Calculated properties

formula  case  theory  remark  result
the aqueous cleavage of the Si-H bond of Si(OSiH3)2(SiH3)-H (a cluster model of silicon's native oxide) by OH⁻ with N(CH3)4⁺  3 further explicit waters, etchant at 1 mol/L, its parts already together, an alternative to the lowest path found, associative path  LC-ωPBE-D3(BJ)/SMD//B3LYP-D4  this method missed its lab check  Gibbs energy barrier at 25 °C (largest rise from the reactants or any minimum reached first) 35.3 kJ/mol
cleavage of the B–O bond in the borosilicate glass model cluster B(OH)₂-OSi(OH)₃ by aqueous HF  no further explicit waters, etchant at 1 mol/L, associative path  r2SCAN-D4/SMD//B3LYP-D4  this method missed its lab check  Gibbs energy barrier at 25 °C (largest rise from the reactants or any minimum reached first) 91.3 kJ/mol; log10 of the Eyring rate per bond in s⁻¹ (25 °C, 1 mol/L of etchant) -3.2
aqueous cleavage of the Si-O bond of Si(CH=CH2)(CH3)2-OSiH3 (a cluster model of a silylated oxide or low-k film) by water (helped by H3PO4)  3 further explicit waters, etchant at 1 mol/L, associative path  ωB97M-V/SMD//B3LYP-D4  this method missed its lab check  Gibbs energy barrier at 25 °C (largest rise from the reactants or any minimum reached first) 102.3 kJ/mol; log10 of the Eyring rate per bond in s⁻¹ (25 °C, 1 mol/L of etchant) -5.1; log10 of the second-order Eyring rate constant per bond in L mol⁻¹ s⁻¹ (25 °C, dilute limit) -5.1
the aqueous cleavage of the Si-O bond of Si(OH)3-OGe(OH)3 (a cluster model of SiGe's oxide) by H2PO4⁻  3 further explicit waters, etchant at 1 mol/L, associative path  ωB97M-V/C-PCM//B3LYP-D4  this method missed its lab check  Gibbs energy barrier at 25 °C (largest rise from the reactants or any minimum reached first) 64.3 kJ/mol; log10 of the Eyring rate per bond in s⁻¹ (25 °C, 1 mol/L of etchant) 1.5
Si-H bond oxidation of an edge Si(OH)-H on an H-terminated ten-silicon cage cluster representing Si(100), by aqueous H₂O₂ with HCl  3 further explicit waters, etchant at 1 mol/L, its parts already together, multistep oxidation  PBE0-D3(BJ)/SMD//B3LYP-D4  this method missed its lab check  Gibbs energy barrier at 25 °C (largest rise from the reactants or any minimum reached first) 100.3 kJ/mol; log10 of the Eyring rate per bond in s⁻¹ (25 °C, 1 mol/L of preassociated etchant) -4.8
cleavage of the Ga–P bond by H₃PO₄ in water for the Ga(OH)₂(H₂O)-PH₂ cluster model of GaP  6 further explicit waters, etchant at 1 mol/L, a path on which the metal first binds the new group  ωB97M-V/C-PCM//B3LYP-D4  this method missed its lab check; the metal has fewer neighbors than in many solids, so may react far more easily than its film; the metal may hold too few waters; ωB97M-V's barriers on metals are below measured ones  Gibbs energy barrier at 25 °C (largest rise from the reactants or any minimum reached first) 74.1 kJ/mol; log10 of the Eyring rate per bond in s⁻¹ (25 °C, 1 mol/L of etchant) -0.2
the aqueous cleavage of the Si-O bond of Si(OH)3-OSiH3 (a cluster model of SiO2) by OH⁻  6 further explicit waters, etchant at 1 mol/L, associative path  LC-ωPBE-D3(BJ)/SMD//B3LYP-D4  this method missed its lab check  Gibbs energy barrier at 25 °C (largest rise from the reactants or any minimum reached first) 60.1 kJ/mol; log10 of the Eyring rate per bond in s⁻¹ (25 °C, 1 mol/L of etchant) 2.3
Si–O scission (cluster: Si(OSiH₃)(CH₃)₂-OSiH₃, model for: low-k OSG, etchant: aq. H₂F₃⁻)  3 further explicit waters, etchant at 1 mol/L, associative path  ωB97M-V/SMD//B3LYP-D4  this method missed its lab check; a lower path may exist  Gibbs energy barrier at 25 °C (largest rise from the reactants or any minimum reached first) 67.8 kJ/mol; log10 of the Eyring rate per bond in s⁻¹ (25 °C, 1 mol/L of etchant) 0.9; log10 of the second-order Eyring rate constant per bond in L mol⁻¹ s⁻¹ (25 °C, dilute limit) 0.9